Simulation summary

Calculations on Sr$_2$MnF$_6$ (Cmce, #64) with PBEsol+DMFT yield a largest lasting moment of a d shell in the paramagnet of 4.919 μB and a largest instantaneous moment of a d shell of 4.927 μB.